{"formula": "Ga-Zn-O in the amorphous phase (Ga:Zn at. ratio 1:2)", "case": "O atom (bonded to 1 Ga and 2 Zn; 3.00 Å from the defect) at an O vacancy (charge 0; the missing O was bonded to 2 Ga and 1 Zn; nearest metals Ga at 1.5 Å, Ga at 1.6 Å, Zn at 2.0 Å, Zn at 2.7 Å and Zn at 3.6 Å)", "xc": "LAK on r2SCAN geometries", "remark": "such values missed their lab check; a learned potential made the glass", "C_Q(¹⁷O) [MHz]": 4.77}
{"formula": "amorphous InGaZnO4 of low density (5.24 g/cm³)", "case": "O atom (bonded to 2 Ga and 1 Zn; to 1 In, 2 Ga and 1 Zn without the defect; 2.83 Å from the defect) at interstitial H (charge -1; as a hydroxyl; nearest metals In at 2.6 Å, Zn at 2.6 Å, Ga at 3.0 Å, Ga at 3.0 Å and Ga at 3.1 Å)", "xc": "LAK on r2SCAN geometries", "remark": "such values missed their lab check; a learned potential made the glass; metals trap two of the electrons, and in HSE06 such forms are almost never as stable as charge +1", "C_Q(¹⁷O) [MHz]": 4.38}
{"formula": "amorphous Ga-Zn oxide (Ga:Zn = 1:5)", "case": "O atom (bonded to 1 Ga and 3 Zn; to 1 Ga and 2 Zn without the defect; 3.61 Å from the defect) at an O vacancy (charge +2; the missing O was bonded to 1 Ga and 3 Zn; nearest metals Zn at 2.3 Å, Zn at 2.4 Å, Ga at 2.7 Å, Zn at 2.7 Å and Zn at 3.2 Å)", "xc": "LAK on r2SCAN geometries", "remark": "such values missed their lab check; a learned potential made the glass; the sign means little, as η is near 1", "C_Q(¹⁷O) [MHz]": -3.09}
{"formula": "amorphous 2:3:1 indium-gallium-zinc oxide", "case": "O atom (bonded to 2 Ga and 1 Zn; 3.14 Å from the defect) at an O vacancy holding one H (charge +1; as H on metal; the missing O was bonded to 1 In and 2 Ga; nearest metals Ga at 2.0 Å, In at 2.0 Å, Ga at 2.4 Å, Ga at 3.5 Å and Zn at 3.5 Å)", "xc": "HSE06 on r2SCAN geometries", "remark": "such values missed their lab check; a learned potential made the glass", "C_Q(¹⁷O) [MHz]": 5.75}
{"formula": "In-Ga-O in the amorphous phase (In:Ga at. ratio 1:1)", "case": "O atom (bonded to 3 In and 1 Ga at 1.85 to 2.24 Å), non-defective cell, melt-quench realization 1", "xc": "r2SCAN meta-GGA", "remark": "such values missed their lab check; a learned potential made the glass", "C_Q(¹⁷O) [MHz]": 4.57, "quadrupole asymmetry parameter η": 0.38}
{"formula": "amorphous In-Zn oxide (In:Zn = 1:5)", "case": "O atom (bonded to 1 In and 3 Zn; 3.49 Å from the defect) at an O vacancy holding one H (charge +1; as H on metal; the missing O was bonded to 1 In and 4 Zn; nearest metals Zn at 1.8 Å, Zn at 2.2 Å, In at 2.2 Å, Zn at 2.6 Å and Zn at 2.7 Å)", "xc": "HSE06 on r2SCAN geometries", "remark": "such values missed their lab check; a learned potential made the glass", "C_Q(¹⁷O) [MHz]": -4.20}
{"formula": "amorphous In-Ga-Zn oxide (In:Ga:Zn = 1:2:1)", "case": "O atom (bonded to 2 In and 1 Ga; 3.93 Å from the defect) at interstitial H (charge -1; as a hydroxyl; nearest metals Zn at 2.3 Å, Zn at 2.4 Å, Ga at 2.5 Å, In at 2.7 Å and In at 3.0 Å)", "xc": "LAK on r2SCAN geometries", "remark": "such values missed their lab check; a learned potential made the glass; metals trap two of the electrons, and in HSE06 such forms are almost never as stable as charge +1; the sign means little, as η is near 1", "C_Q(¹⁷O) [MHz]": 4.03}
{"formula": "amorphous In-Ga-Zn oxide (In:Ga:Zn = 1:3:6)", "case": "O atom (bonded to 2 Ga and 2 Zn at 1.89 to 2.15 Å), defect-free, quenched sample 1", "xc": "r2SCAN with semicore states", "remark": "such values missed their lab check; a learned potential made the glass", "C_Q(¹⁷O) [MHz]": -2.05}
{"formula": "amorphous In-Ga-Zn oxide (In:Ga:Zn = 4:2:3)", "case": "O atom (bonded to 2 Ga and 1 Zn at 1.82 to 1.96 Å), defect-free, quenched sample 4", "xc": "r2SCAN with semicore states", "remark": "such values missed their lab check; a learned potential made the glass", "C_Q(¹⁷O) [MHz]": 4.85}
{"formula": "In-Zn-O in the amorphous phase (In:Zn at. ratio 1:1)", "case": "O atom (bonded to 3 In and 1 Zn; 2.43 Å from the defect) at an O vacancy holding two H (charge +2; as one H on metal and a hydroxyl; the missing O was bonded to 4 In; nearest metals In at 2.0 Å, In at 2.1 Å, In at 2.4 Å, In at 2.6 Å and In at 3.5 Å)", "xc": "r2SCAN meta-GGA", "remark": "such values missed their lab check; a learned potential made the glass", "C_Q(¹⁷O) [MHz]": 1.62, "quadrupole asymmetry parameter η": 0.69}
{"formula": "amorphous 5:1:3 indium-gallium-zinc oxide", "case": "O atom (bonded to 2 In and 2 Zn; 2.70 Å from the defect) at interstitial H (charge -1; as H on metal; nearest metals Zn at 1.7 Å, In at 2.0 Å, In at 3.0 Å, Zn at 3.1 Å and In at 3.5 Å)", "xc": "r2SCAN meta-GGA", "remark": "such values missed their lab check; a learned potential made the glass; usually not the lowest form at this charge", "C_Q(¹⁷O) [MHz]": 3.60, "quadrupole asymmetry parameter η": 0.36}
{"formula": "amorphous 2:1:1 indium-gallium-zinc oxide", "case": "O atom (bonded to 3 Ga and 1 Zn; to 2 Ga and 1 Zn without the defect; 2.48 Å from the defect) at an O vacancy holding two H (charge 0; as two H on metals; the missing O was bonded to 1 In, 1 Ga and 2 Zn; nearest metals In at 1.9 Å, Ga at 2.0 Å, Zn at 2.1 Å, Zn at 2.2 Å and Zn at 3.6 Å)", "xc": "HSE06 on r2SCAN geometries", "remark": "such values missed their lab check; a learned potential made the glass", "C_Q(¹⁷O) [MHz]": 3.99}
{"formula": "In-Zn-O in the amorphous phase (In:Zn at. ratio 1:3)", "case": "O atom (bonded to 1 In and 3 Zn; 3.77 Å from the defect) at an O vacancy holding one H (charge -1; as H on metal; the missing O was bonded to 1 In and 3 Zn; nearest metals Zn at 1.5 Å, Zn at 1.8 Å, In at 2.0 Å, Zn at 2.5 Å and Zn at 3.1 Å)", "xc": "LAK on r2SCAN geometries", "remark": "such values missed their lab check; a learned potential made the glass; it may ionize in a larger cell; metals trap two of the electrons, and in HSE06 such forms are almost never as stable as charge +1", "C_Q(¹⁷O) [MHz]": 4.99}
{"formula": "amorphous In2O3", "case": "O atom (bonded to 4 In; 3.90 Å from the defect) at an O vacancy holding two H (charge 0; as two H on metals; the missing O was bonded to 4 In; nearest metals In at 1.8 Å, In at 2.4 Å, In at 2.5 Å, In at 3.1 Å and In at 3.7 Å)", "xc": "r2SCAN meta-GGA", "remark": "such values missed their lab check; a learned potential made the glass", "C_Q(¹⁷O) [MHz]": -2.57, "quadrupole asymmetry parameter η": 0.86}
{"formula": "amorphous 1:1:2 indium-gallium-zinc oxide", "case": "O atom (bonded to 2 In, 1 Ga and 1 Zn at 1.89 to 2.36 Å), non-defective cell, melt-quench realization 1", "xc": "LAK on r2SCAN geometries", "remark": "such values missed their lab check; a learned potential made the glass", "C_Q(¹⁷O) [MHz]": 3.69}
{"formula": "amorphous In-Ga-Zn oxide (In:Ga:Zn = 3:1:2)", "case": "O atom (bonded to 3 In; to 3 In and 1 Ga without the defect; 3.09 Å from the defect) at an O vacancy holding one H (charge +1; as H on metal; the missing O was bonded to 2 In, 1 Ga and 1 Zn; nearest metals In at 2.0 Å, In at 2.2 Å, Ga at 2.3 Å, Zn at 2.9 Å and Ga at 3.3 Å)", "xc": "HSE06 on r2SCAN geometries", "remark": "such values missed their lab check; a learned potential made the glass", "C_Q(¹⁷O) [MHz]": 4.36}
{"formula": "amorphous 1:3:2 indium-gallium-zinc oxide", "case": "O atom (bonded to 2 Ga and 1 Zn; 3.69 Å from the defect) at an O vacancy (charge 0; the missing O was bonded to 1 In, 1 Ga and 1 Zn; nearest metals Zn at 1.7 Å, In at 2.0 Å, Ga at 2.6 Å, Zn at 3.2 Å and Ga at 3.6 Å)", "xc": "LAK on r2SCAN geometries", "remark": "such values missed their lab check; a learned potential made the glass", "C_Q(¹⁷O) [MHz]": 5.20}
{"formula": "Ga-Zn-O in the amorphous phase (Ga:Zn at. ratio 2:1)", "case": "O atom (bonded to 1 Ga and 2 Zn at 1.85 to 1.90 Å), non-defective cell, melt-quench realization 1", "xc": "r2SCAN meta-GGA", "remark": "such values missed their lab check; a learned potential made the glass", "C_Q(¹⁷O) [MHz]": 5.12, "quadrupole asymmetry parameter η": 0.73}
{"formula": "In-Ga-O in the amorphous phase (In:Ga at. ratio 1:2)", "case": "O atom (bonded to 2 In and 2 Ga; 3.73 Å from the defect) at interstitial H (charge +1; as a hydroxyl; nearest metals Ga at 2.4 Å, Ga at 2.4 Å, Ga at 2.7 Å, Ga at 2.8 Å and Ga at 3.0 Å)", "xc": "LAK on r2SCAN geometries", "remark": "such values missed their lab check; a learned potential made the glass; includes a lasting rearrangement of the glass", "C_Q(¹⁷O) [MHz]": 3.55}
{"formula": "Ga-Zn-O in the amorphous phase (Ga:Zn at. ratio 5:1)", "case": "O atom (bonded to 3 Ga; 2.91 Å from the defect) at interstitial H (charge +1; as a hydroxyl; nearest metals Ga at 2.4 Å, Zn at 2.4 Å, Ga at 2.6 Å, Ga at 3.1 Å and Ga at 3.2 Å)", "xc": "LAK on r2SCAN geometries", "remark": "such values missed their lab check; a learned potential made the glass", "C_Q(¹⁷O) [MHz]": 5.46}
{"formula": "amorphous 1:4:1 indium-gallium-zinc oxide", "case": "O atom (bonded to 3 Ga; to 3 Ga and 1 Zn without the defect; 3.92 Å from the defect) at interstitial H (charge -1; as a hydroxyl; nearest metals Ga at 2.4 Å, Ga at 2.5 Å, In at 2.6 Å, Ga at 2.7 Å and In at 2.9 Å)", "xc": "HSE06 on r2SCAN geometries", "remark": "such values missed their lab check; a learned potential made the glass; metals trap two of the electrons, and in HSE06 such forms are almost never as stable as charge +1; includes a lasting rearrangement of the glass", "C_Q(¹⁷O) [MHz]": 4.35}
{"formula": "amorphous 10:1:1 indium-gallium-zinc oxide", "case": "O atom (bonded to 2 In and 1 Zn at 1.93 to 2.15 Å), non-defective cell, melt-quench realization 3", "xc": "r2SCAN meta-GGA", "remark": "such values missed their lab check; a learned potential made the glass", "C_Q(¹⁷O) [MHz]": 3.42, "quadrupole asymmetry parameter η": 0.58}
{"formula": "amorphous In-Ga oxide (In:Ga = 3:1)", "case": "O atom (bonded to 2 In and 1 Ga; 3.98 Å from the defect) at an O vacancy (charge 0; the missing O was bonded to 1 In and 2 Ga; nearest metals Ga at 2.0 Å, In at 2.0 Å, Ga at 2.7 Å, Ga at 3.2 Å and In at 3.5 Å)", "xc": "HSE06 on r2SCAN geometries", "remark": "such values missed their lab check; a learned potential made the glass", "C_Q(¹⁷O) [MHz]": -4.76}
{"formula": "amorphous Ga2O3", "case": "O atom (bonded to 3 Ga; 2.70 Å from the defect) at interstitial H (charge -1; as H on metal; nearest metals Ga at 1.5 Å, Ga at 2.7 Å, Ga at 2.9 Å, Ga at 3.1 Å and Ga at 3.4 Å)", "xc": "r2SCAN meta-GGA", "remark": "such values missed their lab check; a learned potential made the glass; usually not the lowest form at this charge", "C_Q(¹⁷O) [MHz]": 3.95, "quadrupole asymmetry parameter η": 0.85}
{"formula": "amorphous 5:1:6 indium-gallium-zinc oxide", "case": "O atom (bonded to 1 In and 3 Zn; 3.79 Å from the defect) at interstitial H (charge -1; as a hydroxyl; nearest metals Zn at 2.4 Å, Zn at 2.5 Å, In at 2.6 Å, In at 2.6 Å and In at 3.1 Å)", "xc": "r2SCAN meta-GGA", "remark": "such values missed their lab check; a learned potential made the glass; it may ionize in a larger cell; metals trap two of the electrons, and in HSE06 such forms are almost never as stable as charge +1; includes a lasting rearrangement of the glass", "C_Q(¹⁷O) [MHz]": -1.79, "quadrupole asymmetry parameter η": 0.89}
{"formula": "amorphous 3:1:1 indium-gallium-zinc oxide", "case": "O atom (bonded to 3 In and 1 Ga; 2.35 Å from the defect) at an O vacancy (charge +2; the missing O was bonded to 2 In, 1 Ga and 1 Zn; nearest metals Zn at 2.1 Å, In at 2.4 Å, Ga at 2.5 Å, In at 2.7 Å and Zn at 3.3 Å)", "xc": "LAK on r2SCAN geometries", "remark": "such values missed their lab check; a learned potential made the glass; includes a lasting rearrangement of the glass", "C_Q(¹⁷O) [MHz]": -3.05}
{"formula": "amorphous In-Ga-Zn oxide (In:Ga:Zn = 1:1:4)", "case": "O atom (bonded to 1 In and 3 Zn; 3.06 Å from the defect) at an O vacancy (charge 0; the missing O was bonded to 4 Zn; nearest metals Zn at 1.5 Å, Zn at 1.8 Å, Zn at 1.9 Å, Zn at 2.8 Å and Zn at 3.3 Å)", "xc": "LAK on r2SCAN geometries", "remark": "such values missed their lab check; a learned potential made the glass", "C_Q(¹⁷O) [MHz]": -1.94}